| formula | space group | method | result |
|---|---|---|---|
| Mn₇B₃ | P6₃mc | r2SCAN | unscreened plasma frequency 1.74 eV; √⟨v_F²⟩ 1.50 ×10⁵ m/s; ρλ 27.0 ×10⁻¹⁶ Ω m²; lowest plasma frequency ωp 1.49 eV; maximum plasma energy ħω_p 2.16 eV; product of resistivity and electron mean free path along the most favourable axis 17.9 ×10⁻¹⁶ Ω m² |
| Sr₃Zn₃Ga₈ | Immm | r2SCAN | unscreened plasma frequency 3.94 eV; √⟨v_F²⟩ 7.09 ×10⁵ m/s; ρλ 23.8 ×10⁻¹⁶ Ω m²; lowest plasma frequency ωp 2.99 eV; maximum plasma energy ħω_p 4.57 eV; product of resistivity and electron mean free path along the most favourable axis 19.5 ×10⁻¹⁶ Ω m² |
| ScZnGa | P6₃mc | r2SCAN | unscreened plasma frequency 2.45 eV; √⟨v_F²⟩ 5.23 ×10⁵ m/s; ρλ 44.1 ×10⁻¹⁶ Ω m²; lowest plasma frequency ωp 1.63 eV; maximum plasma energy ħω_p 2.77 eV; product of resistivity and electron mean free path along the most favourable axis 35.0 ×10⁻¹⁶ Ω m² |
| BaMg₂In₂ | I4/mmm | r2SCAN | unscreened plasma frequency 4.62 eV; √⟨v_F²⟩ 7.53 ×10⁵ m/s; ρλ 17.9 ×10⁻¹⁶ Ω m²; lowest plasma frequency ωp 4.25 eV; maximum plasma energy ħω_p 5.26 eV; product of resistivity and electron mean free path along the most favourable axis 15.0 ×10⁻¹⁶ Ω m² |
| Sc6CoPt5 | Cmmm | r2SCAN | unscreened plasma frequency 4.50 eV; √⟨v_F²⟩ 5.59 ×10⁵ m/s; ρλ 14.8 ×10⁻¹⁶ Ω m²; lowest plasma frequency ωp 3.96 eV; maximum plasma energy ħω_p 5.20 eV; product of resistivity and electron mean free path along the most favourable axis 11.2 ×10⁻¹⁶ Ω m² |
| RhIn₃ | P4₂/mnm | r2SCAN | unscreened plasma frequency 2.61 eV; √⟨v_F²⟩ 5.57 ×10⁵ m/s; ρλ 41.1 ×10⁻¹⁶ Ω m²; lowest plasma frequency ωp 2.44 eV; maximum plasma energy ħω_p 2.92 eV; product of resistivity and electron mean free path along the most favourable axis 32.6 ×10⁻¹⁶ Ω m² |
| Rb₃ZnSn₄ | Pmmn | r2SCAN | unscreened plasma frequency 2.22 eV; √⟨v_F²⟩ 4.55 ×10⁵ m/s; ρλ 47.7 ×10⁻¹⁶ Ω m²; lowest plasma frequency ωp 0.72 eV; maximum plasma energy ħω_p 3.02 eV; product of resistivity and electron mean free path along the most favourable axis 23.5 ×10⁻¹⁶ Ω m² |
| La3Ni4Si2 | C2/m | r2SCAN | unscreened plasma frequency 2.69 eV; √⟨v_F²⟩ 2.59 ×10⁵ m/s; ρλ 19.6 ×10⁻¹⁶ Ω m²; lowest plasma frequency ωp 1.81 eV; maximum plasma energy ħω_p 3.10 eV; product of resistivity and electron mean free path along the most favourable axis 15.0 ×10⁻¹⁶ Ω m² |
| La6Sn2NF | Fm-3m | r2SCAN+rVV10 | unscreened plasma frequency 4.21 eV; √⟨v_F²⟩ 4.44 ×10⁵ m/s; ρλ 12.8 ×10⁻¹⁶ Ω m² |
| Ca₂MgIn | Fm3̄m | r2SCAN | unscreened plasma frequency 4.66 eV; √⟨v_F²⟩ 7.41 ×10⁵ m/s; ρλ 16.9 ×10⁻¹⁶ Ω m² |
| BaRh₆Sb₄ | P6̄m2 | r2SCAN | unscreened plasma frequency 3.10 eV; √⟨v_F²⟩ 3.51 ×10⁵ m/s; ρλ 20.1 ×10⁻¹⁶ Ω m²; lowest plasma frequency ωp 2.99 eV; maximum plasma energy ħω_p 3.32 eV; product of resistivity and electron mean free path along the most favourable axis 17.9 ×10⁻¹⁶ Ω m² |
| Zr₂AlSn₃ | Amm2 | r2SCAN | unscreened plasma frequency 3.20 eV; √⟨v_F²⟩ 5.28 ×10⁵ m/s; ρλ 28.2 ×10⁻¹⁶ Ω m²; lowest plasma frequency ωp 2.50 eV; maximum plasma energy ħω_p 4.13 eV; product of resistivity and electron mean free path along the most favourable axis 18.8 ×10⁻¹⁶ Ω m² |
| LaPdScS₃ | P2₁/m | r2SCAN | unscreened plasma frequency 0.84 eV; √⟨v_F²⟩ 2.57 ×10⁵ m/s; ρλ 192 ×10⁻¹⁶ Ω m²; lowest plasma frequency ωp 0.57 eV; maximum plasma energy ħω_p 1.09 eV; product of resistivity and electron mean free path along the most favourable axis 123 ×10⁻¹⁶ Ω m² |
| La₁₂InGe₅ | Immm | r2SCAN | unscreened plasma frequency 1.16 eV; √⟨v_F²⟩ 1.34 ×10⁵ m/s; ρλ 53.8 ×10⁻¹⁶ Ω m²; lowest plasma frequency ωp 1.01 eV; maximum plasma energy ħω_p 1.39 eV; product of resistivity and electron mean free path along the most favourable axis 39.4 ×10⁻¹⁶ Ω m² |
| BaSrGa₂ | P4/mmm | r2SCAN | unscreened plasma frequency 4.62 eV; √⟨v_F²⟩ 7.02 ×10⁵ m/s; ρλ 16.8 ×10⁻¹⁶ Ω m²; lowest plasma frequency ωp 3.25 eV; maximum plasma energy ħω_p 5.18 eV; product of resistivity and electron mean free path along the most favourable axis 13.1 ×10⁻¹⁶ Ω m² |
| Y6MoSb2 | P-62m | r2SCAN+rVV10 | unscreened plasma frequency 1.86 eV; √⟨v_F²⟩ 2.67 ×10⁵ m/s; ρλ 39.8 ×10⁻¹⁶ Ω m²; lowest plasma frequency ωp 1.84 eV; maximum plasma energy ħω_p 1.91 eV; product of resistivity and electron mean free path along the most favourable axis 39.5 ×10⁻¹⁶ Ω m² |
| La₂Ru₃Ga₅ | Ibam | r2SCAN | unscreened plasma frequency 2.13 eV; √⟨v_F²⟩ 2.44 ×10⁵ m/s; ρλ 28.6 ×10⁻¹⁶ Ω m²; lowest plasma frequency ωp 2.02 eV; maximum plasma energy ħω_p 2.18 eV; product of resistivity and electron mean free path along the most favourable axis 26.6 ×10⁻¹⁶ Ω m² |
| MgTa₃Ru₄ | I4/mmm | r2SCAN | unscreened plasma frequency 3.34 eV; √⟨v_F²⟩ 3.76 ×10⁵ m/s; ρλ 18.7 ×10⁻¹⁶ Ω m²; lowest plasma frequency ωp 2.31 eV; maximum plasma energy ħω_p 3.75 eV; product of resistivity and electron mean free path along the most favourable axis 15.4 ×10⁻¹⁶ Ω m² |
| YZr5N6 | C2/m | r2SCAN | unscreened plasma frequency 6.58 eV; √⟨v_F²⟩ 8.27 ×10⁵ m/s; ρλ 9.91 ×10⁻¹⁶ Ω m²; lowest plasma frequency ωp 6.21 eV; maximum plasma energy ħω_p 7.10 eV; product of resistivity and electron mean free path along the most favourable axis 8.70 ×10⁻¹⁶ Ω m² |
| Rh₂CuZn | C2/m | r2SCAN | unscreened plasma frequency 5.83 eV; √⟨v_F²⟩ 4.52 ×10⁵ m/s; ρλ 7.65 ×10⁻¹⁶ Ω m²; lowest plasma frequency ωp 4.14 eV; maximum plasma energy ħω_p 6.69 eV; product of resistivity and electron mean free path along the most favourable axis 6.28 ×10⁻¹⁶ Ω m² |
| Fe6Zn2C | P4/mmm | r2SCAN | unscreened plasma frequency 3.69 eV; √⟨v_F²⟩ 3.18 ×10⁵ m/s; ρλ 14.6 ×10⁻¹⁶ Ω m²; lowest plasma frequency ωp 2.97 eV; maximum plasma energy ħω_p 4.00 eV; product of resistivity and electron mean free path along the most favourable axis 12.7 ×10⁻¹⁶ Ω m² |
| Sr₄LaSe₅ | I4/mmm | r2SCAN+rVV10 | unscreened plasma frequency 2.23 eV; √⟨v_F²⟩ 5.58 ×10⁵ m/s; ρλ 57.0 ×10⁻¹⁶ Ω m²; lowest plasma frequency ωp 0.73 eV; maximum plasma energy ħω_p 2.69 eV; product of resistivity and electron mean free path along the most favourable axis 39.9 ×10⁻¹⁶ Ω m² |
| Ca₂LaAg | P4mm | r2SCAN | unscreened plasma frequency 2.18 eV; √⟨v_F²⟩ 2.78 ×10⁵ m/s; ρλ 31.6 ×10⁻¹⁶ Ω m²; lowest plasma frequency ωp 1.66 eV; maximum plasma energy ħω_p 2.40 eV; product of resistivity and electron mean free path along the most favourable axis 27.5 ×10⁻¹⁶ Ω m² |
| CaSn2Bi2 | R-3m | r2SCAN+rVV10 | unscreened plasma frequency 1.20 eV; √⟨v_F²⟩ 5.11 ×10⁵ m/s; ρλ 185 ×10⁻¹⁶ Ω m²; lowest plasma frequency ωp 0.88 eV; maximum plasma energy ħω_p 1.33 eV; product of resistivity and electron mean free path along the most favourable axis 160 ×10⁻¹⁶ Ω m² |
| La₂Ni₄PdP₃ | P4̄m2 | r2SCAN | unscreened plasma frequency 3.15 eV; √⟨v_F²⟩ 3.02 ×10⁵ m/s; ρλ 16.2 ×10⁻¹⁶ Ω m²; lowest plasma frequency ωp 1.80 eV; maximum plasma energy ħω_p 3.64 eV; product of resistivity and electron mean free path along the most favourable axis 12.4 ×10⁻¹⁶ Ω m² |
| SrNiGa₂ | Cmcm | r2SCAN | unscreened plasma frequency 4.35 eV; √⟨v_F²⟩ 5.46 ×10⁵ m/s; ρλ 15.1 ×10⁻¹⁶ Ω m²; lowest plasma frequency ωp 3.37 eV; maximum plasma energy ħω_p 4.89 eV; product of resistivity and electron mean free path along the most favourable axis 12.7 ×10⁻¹⁶ Ω m² |
| La₄Ag₃In | R3̄m | r2SCAN | unscreened plasma frequency 3.14 eV; √⟨v_F²⟩ 3.48 ×10⁵ m/s; ρλ 19.8 ×10⁻¹⁶ Ω m²; lowest plasma frequency ωp 3.12 eV; maximum plasma energy ħω_p 3.15 eV; product of resistivity and electron mean free path along the most favourable axis 19.8 ×10⁻¹⁶ Ω m² |
| SrPd12P6 | R-3m | r2SCAN | unscreened plasma frequency 1.93 eV; √⟨v_F²⟩ 1.98 ×10⁵ m/s; ρλ 30.1 ×10⁻¹⁶ Ω m²; lowest plasma frequency ωp 1.87 eV; maximum plasma energy ħω_p 2.04 eV; product of resistivity and electron mean free path along the most favourable axis 28.4 ×10⁻¹⁶ Ω m² |
| ZrW₆Mo₅ | Immm | r2SCAN | unscreened plasma frequency 5.89 eV; √⟨v_F²⟩ 7.15 ×10⁵ m/s; ρλ 10.9 ×10⁻¹⁶ Ω m²; lowest plasma frequency ωp 5.66 eV; maximum plasma energy ħω_p 6.02 eV; product of resistivity and electron mean free path along the most favourable axis 10.4 ×10⁻¹⁶ Ω m² |
| Mg₅Rh₂Pd | Pbam | r2SCAN | unscreened plasma frequency 4.02 eV; √⟨v_F²⟩ 4.79 ×10⁵ m/s; ρλ 15.9 ×10⁻¹⁶ Ω m²; lowest plasma frequency ωp 3.53 eV; maximum plasma energy ħω_p 4.51 eV; product of resistivity and electron mean free path along the most favourable axis 13.8 ×10⁻¹⁶ Ω m² |
| La₄AgZn | P4/mmm | r2SCAN | unscreened plasma frequency 3.65 eV; √⟨v_F²⟩ 4.37 ×10⁵ m/s; ρλ 17.1 ×10⁻¹⁶ Ω m²; lowest plasma frequency ωp 2.84 eV; maximum plasma energy ħω_p 3.99 eV; product of resistivity and electron mean free path along the most favourable axis 14.2 ×10⁻¹⁶ Ω m² |
| Y₃Ir₂ | R3̄ | r2SCAN | unscreened plasma frequency 2.04 eV; √⟨v_F²⟩ 2.63 ×10⁵ m/s; ρλ 33.8 ×10⁻¹⁶ Ω m²; lowest plasma frequency ωp 1.68 eV; maximum plasma energy ħω_p 2.19 eV; product of resistivity and electron mean free path along the most favourable axis 29.7 ×10⁻¹⁶ Ω m² |